Formula, Case, Method, Remark, Result
gas-phase reaction SiH3(NHiPr) → SiH3(NH2) + propene, -, r2SCAN-D4//PBE0-D3(BJ), not checked against measurements, 298 K reaction enthalpy 68.0 kJ/mol
gas-phase reaction Bi(NEt2)3 + H2O → Bi(NEt2)2(OH) + HNEt2, -, r2SCAN-D4//PBE0-D3(BJ), not checked against measurements, 298 K reaction enthalpy -35.6 kJ/mol
gas-phase abstraction Ru(C2H5)Cp(CO)2 + NH2 → Ru(C2H4)Cp(CO)2 + NH3, -, PBE0-D3(BJ)//ωB97X-D3(BJ), the same calculation in ωB97M-V missed its lab check on transition metals' reaction enthalpies, ΔH_r(T = 298 K) -67.2 kJ/mol
vapor-phase conversion of Ru(C6H6) into Ru(C2H5)(C6H6)I via CH3CH2I oxidative addition, -, PW6B95-D3(BJ)//ωB97X-D3(BJ) (ωB97X-V for some structures), the same calculation in ωB97M-V missed its lab check on transition metals' reaction enthalpies, ΔH_r(T = 298 K) -290.1 kJ/mol
the gas-phase reaction SiBr3N(CH3)2 → SiBr3NCH3 + CH3, -, RPBE//PBE0-D3(BJ), -, ΔH_r(T = 298 K) 302.4 kJ/mol
gas-phase protolytic ligand exchange between Al(CH3)2Cl and HN(CH3)2 forming Al(N(CH3)2)(CH3)2 and HCl, -, CCSD(T)//ωB97X-D3(BJ), -, ΔH_r(T = 298 K) 70.5 kJ/mol
the gas-phase reaction SiI3OCH(CH2N(CH3)2)(CH3) → SiI3OC(CH2)(CH3) + HN(CH3)2, -, ωB97M(2)//PBE0-D3(BJ), not checked against measurements, ΔH_r(T = 298 K) 82.5 kJ/mol
gas-phase reaction Mo(acac)3 → Mo(acac)2 + acac, acac: acetylacetonate, r2SCAN-D4//PBE0-D3(BJ), not checked against measurements, ΔH_r(T = 298 K) 404.0 kJ/mol
the gas-phase abstraction Ru(C6H6)(chd) + CH3 → Ru(cyclo[CH2CHCHCHCHCH])(C6H6) + CH4, "chd: 1,3-cyclohexadiene", PBE0-D3(BJ)//ωB97X-D3(BJ), the same calculation in ωB97M-V missed its lab check on transition metals' reaction enthalpies, ΔH_r(T = 298 K) -78.8 kJ/mol
the gas-phase reaction CoHF → Co + HF, -, ωB97M(2)//PBE0-D3(BJ), not checked against measurements, 298 K reaction enthalpy 150.4 kJ/mol
gas-phase reaction HfCp(OiPr)3 → HfCpH(OiPr)2 + Me2CO, -, ωB97M(2)//PBE0-D3(BJ), not checked against measurements, 298 K reaction enthalpy 201.6 kJ/mol
gas-phase reaction Al(CH3CH(CH2)CH3)2(acac) → AlH(CH3CH(CH2)CH3)(acac) + CH3C(CH2)CH3, acac: acetylacetonate, r2SCAN+rVV10//PBE0-D3(BJ), the same calculation in ωB97M-V missed its lab check, ΔH_r(T = 298 K) 107.6 kJ/mol
gas-phase reaction SnH3(NMe2) → SnH4 + MeN=CH2, -, ωB97M-V//PBE0-D3(BJ), not checked against measurements, "298 K reaction enthalpy 77.0 kJ/mol; reaction Gibbs energy, Δ_rG, at T = 298 K and p = 1 bar 36 kJ/mol; reaction Gibbs energy, Δ_rG, at T = 500 K and p = 1 bar 7 kJ/mol; reaction Gibbs energy, Δ_rG, at T = 700 K and p = 1 bar -20 kJ/mol"
gas-phase reaction BCl2(NiPr2) → BHCl2 + iPrN=CMe2, -, r2SCAN-D4//PBE0-D3(BJ), not checked against measurements, 298 K reaction enthalpy 188.3 kJ/mol
gas-phase reaction SiH3OC(CF3)(CHC(CF3)(O)) → Hhfac + SiH2, Hhfac: hexafluoroacetylacetone (enol), r2SCAN+rVV10//PBE0-D3(BJ), not checked against measurements, ΔH_r(T = 298 K) 290.5 kJ/mol
the gas-phase reaction MoOF2 → MoOF + F, -, r2SCAN-D4//PBE0-D3(BJ), -, ΔH_r(T = 298 K) 544.6 kJ/mol
gas-phase reaction SiH3N(CH3)2 → SiHN(CH3)2 + H2, -, ωB97M(2)//PBE0-D3(BJ), not checked against measurements, ΔH_r(T = 298 K) 147.0 kJ/mol
gas-phase reaction GaMe2(OEt) → GaHMe2 + MeCHO, -, ωB97M-V//PBE0-D3(BJ), not checked against measurements, "298 K reaction enthalpy 129.6 kJ/mol; reaction Gibbs energy, Δ_rG, at T = 298 K and p = 1 bar 81 kJ/mol; reaction Gibbs energy, Δ_rG, at T = 500 K and p = 1 bar 46 kJ/mol; reaction Gibbs energy, Δ_rG, at T = 700 K and p = 1 bar 12 kJ/mol"
the gas-phase reaction Ti(CH3CH(CH3)O)4 → Ti(CH3CH(CH3)O)3(CH3CHO) + CH3, -, ωB97M(2)//PBE0-D3(BJ), not checked against measurements, ΔH_r(T = 298 K) 360.2 kJ/mol
gas-phase reaction BH2Et → BH3 + C2H4, -, ωB97M(2)//PBE0-D3(BJ), not checked against measurements, 298 K reaction enthalpy 141.1 kJ/mol
the gas-phase ligand exchange Nb((CH3)3CN)(N(CH3)2)3 + BH3 → NbH((CH3)3CN)(N(CH3)2)2 + BH2N(CH3)2, -, PW6B95-D3(BJ)//ωB97X-D3(BJ), not checked against measurements, ΔH_r(T = 298 K) -82.1 kJ/mol
gas-phase reaction Al(EtCp) → Al(CH3) + cyclo[C(CH2)CHCHCHCH], -, ωB97M(2)//PBE0-D3(BJ), not checked against measurements, ΔH_r(T = 298 K) 261.3 kJ/mol
gas-phase reaction SiH3OCH3 → SiH2OCH3 + H, -, ωB97M(2)//PBE0-D3(BJ), not checked against measurements, ΔH_r(T = 298 K) 388.6 kJ/mol
gas-phase reaction TaEt5 + HF → TaEt4F + C2H6, -, PBE0-D3(BJ), -, 298 K reaction enthalpy -213.2 kJ/mol; reaction entropy at 298 K and 1 bar 35 J/(mol K)